DFT results

Cu4LuSc (F-43m, cubic) was studied in r2SCAN meta-GGA, where its density ρ equals 8.55 g/cc, its energy above the lowest-energy combination of other phases equals 53 meV/atom, its atomisation energy per atom equals 4.19 eV per atom and its Fermi-level density of states equals 0.76 per eV per atom.
Within r2SCAN meta-GGA, O3W (P2_12_12_1, orthorhombic) is found to have a density ρ of 5.71 g/cc, an energy above the lowest-energy combination of other phases of 25 meV/atom and an atomisation energy per atom of 6.41 eV per atom. Measurements on O3W (P21/c) find a density of 7.16 g/cm³ (crystalline, approximate) and a cohesive energy of 2439.8 kJ/mol (standard enthalpy of atomisation at 298 K).
Ag7CdIn4 (C2/m, monoclinic) was studied in r2SCAN meta-GGA, where its density ρ equals 9.18 g/cc, its energy above the lowest-energy combination of other phases equals 27 meV/atom, its atomisation energy per atom equals 2.60 eV per atom and its Fermi-level density of states equals 0.24 per eV per atom.
Ge4InKS4Se6 (C222_1, orthorhombic) was studied in r²SCAN+rVV10, where its density ρ equals 3.69 g/cc, its energy above the lowest-energy combination of other phases equals 11 meV/atom and its atomisation energy per atom equals 3.54 eV per atom.
BaSrCa4Ru8Si8 (P4mm) was studied in r2SCAN meta-GGA, where its density ρ equals 5.21 g/cc, its energy above the lowest-energy combination of other phases equals 8 meV/atom, its atomisation energy per atom equals 5.26 eV per atom and its Fermi-level density of states equals 0.37 per eV per atom.
Within r2SCAN meta-GGA, Hf3B2Te (P-3m1) is found to have a density ρ of 11.02 g/cc, an atomisation energy per atom of 6.35 eV per atom and a Fermi-level density of states of 0.224 per eV per atom.
B2BaRh2 (Fddd, orthorhombic) was studied in r2SCAN meta-GGA, where its density ρ equals 7.57 g/cc, its energy above the lowest-energy combination of other phases equals 46 meV/atom, its atomisation energy per atom equals 5.57 eV per atom and its Fermi-level density of states equals 0.24 per eV per atom.
CeMgN6Zr3 (Cmc2_1, orthorhombic) was studied in r2SCAN meta-GGA, where its density ρ equals 6.25 g/cc, its energy above the lowest-energy combination of other phases equals 14 meV/atom and its atomisation energy per atom equals 6.37 eV per atom.
Within r2SCAN meta-GGA, Sc2FeCo5Si2 (P4/mbm) is found to have a density ρ of 6.32 g/cc, an energy above the lowest-energy combination of other phases of 111 meV/atom, an atomisation energy per atom of 4.97 eV per atom and a Fermi-level density of states of 0.29 per eV per atom.
Cl2H8N4Zn (C2/m, monoclinic) was studied in r²SCAN+rVV10, where its density ρ equals 2.42 g/cc, its energy above the lowest-energy combination of other phases equals 150 meV/atom and its atomisation energy per atom equals 3.30 eV per atom.
AuTi (Cmcm, orthorhombic) was studied in r2SCAN meta-GGA, where its density ρ equals 11.76 g/cc, its energy above the lowest-energy combination of other phases equals 92 meV/atom, its atomisation energy per atom equals 4.44 eV per atom and its Fermi-level density of states equals 0.74 per eV per atom.
Within r2SCAN meta-GGA, Nb31VGe15B (Cm) is found to have a density ρ of 8.29 g/cc, an energy above the lowest-energy combination of other phases of 24 meV/atom, an atomisation energy per atom of 6.09 eV per atom and a Fermi-level density of states of 0.35 per eV per atom.
Within r²SCAN+rVV10, K2Ca5S2 (P-3m1) is found to have a density ρ of 1.67 g/cc, an energy above the lowest-energy combination of other phases of 96 meV/atom, an atomisation energy per atom of 3.13 eV per atom and a Fermi-level density of states of 0.49 per eV per atom.
Within r2SCAN meta-GGA, K2ZrO2(O2) (P-1) (no spin) is found to have a density ρ of 3.30 g/cc and an atomisation energy per atom of 4.99 eV per atom.
Within r2SCAN meta-GGA, HfRu3Ti2 (P-3m1, trigonal) is found to have a density ρ of 10.47 g/cc, an energy above the lowest-energy combination of other phases of 33 meV/atom, an atomisation energy per atom of 6.58 eV per atom and a Fermi-level density of states of 0.22 per eV per atom.
Within r2SCAN meta-GGA, MgTiRuPt (F-43m) is found to have a density ρ of 10.36 g/cc, an energy above the lowest-energy combination of other phases of 105 meV/atom, an atomisation energy per atom of 5.36 eV per atom and a Fermi-level density of states of 0.07 per eV per atom.
CsCuO12U2V2 (Pc, monoclinic) was studied in r2SCAN meta-GGA, where its density ρ equals 5.21 g/cc and its atomisation energy per atom equals 5.99 eV per atom.
AgAl4Na3O8 (P-4, tetragonal) was studied in r2SCAN meta-GGA, where its density ρ equals 3.49 g/cc, its energy above the lowest-energy combination of other phases equals 32 meV/atom and its atomisation energy per atom equals 5.32 eV per atom.
Within DFT (PBEsol), Sc2SbSe (R-3m) is found to have a density ρ of 5.50 g/cc, an energy above the lowest-energy combination of other phases of 28 meV/atom and a Fermi-level density of states of 0.49 per eV per atom.
Within r2SCAN meta-GGA, PbMg2O4 (P4122) is found to have a density ρ of 6.21 g/cc and an atomisation energy per atom of 4.61 eV per atom.
Within r2SCAN meta-GGA, LaNO3SiSr (Pnma, orthorhombic) is found to have a density ρ of 5.52 g/cc and an atomisation energy per atom of 6.27 eV per atom.
Tl2Ni3CoS6 (P-3m1) was studied in r2SCAN meta-GGA, where its density ρ equals 6.35 g/cc, its energy above the lowest-energy combination of other phases equals 28 meV/atom, its atomisation energy per atom equals 3.83 eV per atom and its Fermi-level density of states equals 0.40 per eV per atom.
AgSe2Zr4 (I4/mmm, tetragonal) was studied in r2SCAN meta-GGA, where its density ρ equals 6.86 g/cc, its energy above the lowest-energy combination of other phases equals 119 meV/atom, its atomisation energy per atom equals 5.20 eV per atom and its Fermi-level density of states equals 0.60 per eV per atom.
Mo2N10RbTa7 (Amm2, orthorhombic) was studied in r²SCAN+rVV10, where its density ρ equals 10.94 g/cc, its energy above the lowest-energy combination of other phases equals 52 meV/atom, its atomisation energy per atom equals 7.12 eV per atom and its Fermi-level density of states equals 0.11 per eV per atom.
AgO3Ta (Pnma, orthorhombic) was studied in r2SCAN meta-GGA, where its density ρ equals 9.24 g/cc, its energy above the lowest-energy combination of other phases equals -1 meV/atom and its atomisation energy per atom equals 6.10 eV per atom. As measured, AgO3Ta (perovskite type) has a density of 9.244 g/cm³ (X-ray cell volume).
Ac2O2Te (I4/mmm, tetragonal) was studied in r2SCAN meta-GGA, where its density ρ equals 8.24 g/cc, its energy above the lowest-energy combination of other phases equals -242 meV/atom and its atomisation energy per atom equals 6.28 eV per atom.
Within r2SCAN meta-GGA, Pt7Sc3Si4 (C2/m, monoclinic) is found to have a density ρ of 12.04 g/cc, an energy above the lowest-energy combination of other phases of 26 meV/atom, an atomisation energy per atom of 6.15 eV per atom and a Fermi-level density of states of 0.40 per eV per atom.
AgAl2NaO4 (Pc, monoclinic) was studied in r²SCAN+rVV10, where its density ρ equals 4.16 g/cc, its energy above the lowest-energy combination of other phases equals 56 meV/atom and its atomisation energy per atom equals 5.38 eV per atom.
AcAsSe (Pnma, orthorhombic) was studied in r2SCAN meta-GGA, where its density ρ equals 7.36 g/cc, its energy above the lowest-energy combination of other phases equals -69 meV/atom and its atomisation energy per atom equals 4.77 eV per atom.
CoFe4Te4 (Pmm2, orthorhombic) was studied in r2SCAN meta-GGA, where its density ρ equals 6.58 g/cc and its atomisation energy per atom equals 3.70 eV per atom.
Within r2SCAN meta-GGA, BeO3SrZn (Cc, monoclinic) is found to have a density ρ of 4.96 g/cc, an energy above the lowest-energy combination of other phases of 50 meV/atom and an atomisation energy per atom of 5.09 eV per atom.
Within r2SCAN meta-GGA, Al2Mn (I4/mmm, tetragonal) is found to have a density ρ of 4.27 g/cc and an atomisation energy per atom of 3.69 eV per atom.